Simulation summary

Within HSE, monoclinic In6CN2 [C2/m] is found to have a formation energy from the elements of 0.50 eV per atom. Within GGA-PBEsol, tetragonal Cu2CaGeTe4 [I-42m] is found to have a formation energy from the elements of -0.34 eV per atom.